First-principles data

| Formula | Space group | Case | Functional | Remark | Result | measured |
|---|---|---|---|---|---|---|
| zircon-type ZrSiO4 | - | - | DFT (r2SCAN) | - | heat of formation -3.42 eV atom⁻¹ | formation enthalpy -2035.5 kJ/mol, or -3.5161 eV/atom (zircon, 298 K, drop solution calorimetry) |
| zinc aluminum oxide ZnAl10O16 | R3m, rhombohedral | - | hybrid DFT (HSE06) | - | HSE06 lattice thermal conductivity in the a direction at 300 K from the phonon BTE 21.66 W/(m·K); BTE-calculated LTC along the b axis at 300 K using HSE06 21.66 W/(m·K); lattice part of the thermal conductivity parallel to c at 300 K (Boltzmann transport theory, HSE06 hybrid DFT) 21.46 W/(m·K); MFP below which phonons contribute 50% of κ_lat at 300 K (HSE06, BTE) 107.7 nm; mean phonon thermal conductivity κ_ph at 300 K for isotopically pure material (Boltzmann transport, HSE06) 22.15 W/(m·K); four-phonon scattering fraction for heat-carrying phonons at 300 K (BTE, HSE06) 2.2 % | - |
| Ba2Hg | I4/mmm | - | DFT-PBEsol | - | heat of formation -0.41 eV atom⁻¹ | - |
| Na2TlW2Mo2O12 | P4_2/nnm, tetragonal | wavelength: 555, thickness: 200 | DFT-PBEsol | - | ΔR between polarizations at 555 nm 0 points | - |
| ordered W0.5Mo0.5Te2 | Pmma, orthorhombic | temperature: 300 | r2SCAN+rVV10 | - | lattice thermal conductivity along the c axis at 300 K (BTE, r2SCAN) 21.93 W/(m·K) | - |
| magnesium scandium zirconium nitride MgSc3Zr2N6 | C2/m, monoclinic | - | DFT (r2SCAN) | - | atomic volume 11.5 A^3/atom | - |
| ordered Mg0.5Cd0.5S | P3m1, trigonal | - | hybrid DFT (HSE06) | - | calculated minimum direct band gap 2.32 eV | - |
| Cd2GaF7 | C2/m | - | DFT (r2SCAN) | - | heat of formation -2.58 eV atom⁻¹ | - |
| CdAlSbSe | R3m | - | r2SCAN+rVV10 | - | mass per unit volume 4.93 g/cm³; energy relative to competing phases -15 meV per atom; cohesive energy per atom 3.16 eV atom⁻¹ | - |
| Dy-Zn-Ga compound DyZnGa | P6_3mc, hexagonal | - | DFT (r2SCAN) | 4f moments left out | magnetic moment 0.00 Bohr magnetons per atom | - |
| erbium copper oxide ErCuO2 | P6_3/mmc, hexagonal | - | r2SCAN+U | - | mass per unit volume 7.35 g/cm³; energy relative to competing phases 21 meV per atom | - |
| Co-Be-Al compound Co4Be17Al3 | I-42m, tetragonal | - | DFT (r2SCAN) | - | heat of formation -0.28 eV atom⁻¹ | - |
| wurtzite BN | - | - | DFT (r2SCAN) | - | ε_∞ 4.46; lowest zone-centre optical mode frequency 487 1/cm; wavenumber of the highest vibrational mode at the Brillouin zone center with TO–LO splitting 1300 1/cm; mean polar phonon frequency 1044 1/cm | BN (zincblende, F-43m): electronic permittivity 4.46 (300 K) |
| (01-11)-oriented Y3CNS surface | P3m1, trigonal | - | DFT (r2SCAN) | - | surface energy γ 1.35 J/m2 | - |
| K2Ti4O9 | C2/m | - | r2SCAN+U | - | mass per unit volume 3.50 g/cm³; energy relative to competing phases 1 meV per atom | - |
| (001)-oriented Ca5YPbCBiO surface | Pmmm, orthorhombic | - | DFT (r2SCAN) | - | surface energy γ 0.94 J/m2 | - |